formula & symmetry & system & theory & remark & result \\
\hline
Fe$_{7}$GaAl$_{4}$ & P$\bar{3}$m1, no. 164 & - & PBEsol+SOC & - & average DOS within approximately ±0.4 eV of the Fermi level 0.828 states/eV per atom; largest local spin magnetic moment μ$_{spin}$ 2.147 μB; maximum magnitude of the site-projected orbital moment 0.050 μB \\
RbCuF3 & I4/mcm & - & r²SCAN & - & average DOS within approximately ±0.4 eV of the Fermi level 0.278 states/eV per atom; modulus of rigidity (Hill average) 22.11 GPa; Hill-averaged Young's modulus 57.13 GPa; single-crystal elastic constant C11 69.68 GPa; single-crystal elastic constant C12 7.26 GPa; single-crystal elastic constant C13 48.24 GPa \\
MgMo$_{2}$Si$_{2}$ & P4/mbm, no. 127 & tantalum on the molybdenum site, 1/12 substitution & LDA & - & average DOS within approximately ±0.4 eV of the Fermi level 0.262 states/eV per atom \\
Hf2Ti3Rh & R-3m & neutral Ti vacancy, 24-atom cell & optPBE-vdW & - & average DOS within approximately ±0.4 eV of the Fermi level 1.251 states/eV per atom \\
CaCu$_{4}$Al$_{8}$ & C2/m, no. 12 & - & GGA-PBEsol & - & average DOS within approximately ±0.4 eV of the Fermi level 0.241 states/eV per atom \\
MgTi2Ni3 & P4/mmm & - & r²SCAN & - & average DOS within approximately ±0.4 eV of the Fermi level 0.863 states/eV per atom \\
ZrTiTe4 & P2/m & - & r2SCAN+rVV10+SOC & - & average DOS within approximately ±0.4 eV of the Fermi level 0.404 states/eV per atom \\
Y$_{2}$NiGe$_{6}$ & Pm, no. 6 & zirconium on the yttrium site (10-fold site), 1/8 substitution & GGA-PBEsol & - & average DOS within approximately ±0.4 eV of the Fermi level 0.263 states/eV per atom \\
NiAu$_{7}$ & Fm$\bar{3}$m, no. 225 & neutral nickel monovacancy, 32-site supercell & HISS & doubtful: the average over energy may be far from the value at the Fermi level itself, and can even change the other way & average DOS within approximately ±0.4 eV of the Fermi level 0.265 states/eV per atom \\
CuNi$_{5}$Se$_{8}$ & F$\bar{4}$3m, no. 216 & - & HSE12s & - & average DOS within approximately ±0.4 eV of the Fermi level 0.465 states/eV per atom \\
TiSnS4 & P21/c & - & LDA & - & average DOS within approximately ±0.4 eV of the Fermi level 0.421 states/eV per atom \\
Ba$_{15}$ZrCa$_{8}$Au$_{8}$ & I4mm, no. 107 & - & vdW-DF2 & - & average DOS within approximately ±0.4 eV of the Fermi level 1.107 states/eV per atom \\
Mg$_{6}$CoSn$_{2}$ & P$\bar{6}$2m, no. 189 & - & optB86b-vdW & - & average DOS within approximately ±0.4 eV of the Fermi level 0.490 states/eV per atom \\
Hf$_{2}$NiSi$_{3}$ & Fmmm, no. 69 & - & r2SCAN-L & - & average DOS within approximately ±0.4 eV of the Fermi level 0.261 states/eV per atom \\
SrPdPO$_{5}$ & C2/c, no. 15 & silver on the palladium site, 1/4 substitution & GGA-PBEsol & doubtful: a missing or small moment may come from starting with too little spin, or none & average DOS within approximately ±0.4 eV of the Fermi level 0.267 states/eV per atom \\
Rh$_{4}$NiSi$_{2}$ & R$\bar{3}$m, no. 166 & germanium on the silicon site, 1/8 substitution & HSE & - & average DOS within approximately ±0.4 eV of the Fermi level 0.510 states/eV per atom \\
ordered TaWS$_{1.5}$Se$_{2.5}$ & P3m1, no. 156 & neutral antisite selenium on the tungsten sublattice (site 1 of 2), 48-site supercell & optB88-vdW & - & average DOS within approximately ±0.4 eV of the Fermi level 0.419 states/eV per atom \\
Sc$_{2}$AsSe & P6$_{3}$/mmc, no. 194 & - & GGA-PBEsol & - & average DOS within approximately ±0.4 eV of the Fermi level 0.411 states/eV per atom \\
Sc4P3Te & P63/mmc & neutral P vacancy (site 1 of 2), 48-atom cell & GGA-PBEsol & - & average DOS within approximately ±0.4 eV of the Fermi level 0.328 states/eV per atom \\
FeAl$_{5}$ & I4/mcm, no. 140 & indium on the aluminum site (2-fold site), 1/40 substitution & LDA & - & average DOS within approximately ±0.4 eV of the Fermi level 0.605 states/eV per atom \\
La3Au8In3 & C2/m & neutral In-on-La antisite (18-fold site), 28-atom cell & mBEEF & - & average DOS within approximately ±0.4 eV of the Fermi level 0.457 states/eV per atom \\
Ba$_{3}$FeBi$_{2}$O$_{9}$ & P$\bar{3}$m1, no. 164 & - & HSE & - & average DOS within approximately ±0.4 eV of the Fermi level 0.064 states/eV per atom; electron spin polarization in an energy window around E$_{F}$ -40.14 %; largest local spin magnetic moment μ$_{spin}$ 4.093 μB \\
ordered Hf$_{2}$Sn$_{0.5}$Ge$_{0.5}$ & P4/mcc, no. 124 & aluminum on the germanium site, with 25% aluminum & optB86b-vdW & - & average DOS within approximately ±0.4 eV of the Fermi level 0.573 states/eV per atom \\
Cu3Au-type TiPt$_{3}$ & - & indium on the platinum site, with 8.33% indium & GGA-PBEsol & - & average DOS within approximately ±0.4 eV of the Fermi level 1.023 states/eV per atom \\
Ba5La3S8 & R-3m & Br substituting for S (next to 4 Ba and 2 La), 1 in 16 & HSE & - & average DOS within approximately ±0.4 eV of the Fermi level 0.317 states/eV per atom \\
Hf2GeSb & P63/mmc & neutral Ge-on-Hf antisite, 32-atom cell & TM & - & average DOS within approximately ±0.4 eV of the Fermi level 0.457 states/eV per atom \\
Sc$_{8}$AsP$_{5}$S$_{2}$ & Immm, no. 71 & - & r²SCAN & - & average DOS within approximately ±0.4 eV of the Fermi level 0.241 states/eV per atom; ΔE$_{mix}$ vs. Cmmm Sc$_{4}$As$_{3}$S and Cmmm Sc$_{4}$P$_{3}$S 4.623 meV/atom \\
CaY$_{2}$HfP$_{4}$ & P2/m, no. 10 & - & r2SCAN+SOC & - & average DOS within approximately ±0.4 eV of the Fermi level 0.126 states/eV per atom \\
Nb$_{2}$Mo$_{4}$IrRh & Pm, no. 6 & - & GGA-PBEsol & - & average DOS within approximately ±0.4 eV of the Fermi level 1.063 states/eV per atom; ΔE$_{mix}$ vs. Ama2 NbMo$_{2}$Ir and Ama2 NbMo$_{2}$Rh -1.475 meV/atom \\
Ba$_{2}$MgCu$_{2}$ & P4/mbm, no. 127 & manganese on the copper site, with 25% manganese & LDA & - & average DOS within approximately ±0.4 eV of the Fermi level 0.925 states/eV per atom; electron spin polarization in an energy window around E$_{F}$ -23.82 %; total spin moment per cell 3.91 μB; largest local spin magnetic moment μ$_{spin}$ 3.793 μB \\
Ti$_{2}$CrZn & P4/mmm, no. 123 & tantalum on the titanium site, 1/16 substitution & OFR2 & - & average DOS within approximately ±0.4 eV of the Fermi level 0.997 states/eV per atom \\
PdAl2 & Fm-3m & Pt substituting for Pd, 6.25% Pt & r²SCAN & doubtful & average DOS within approximately ±0.4 eV of the Fermi level 0.332 states/eV per atom \\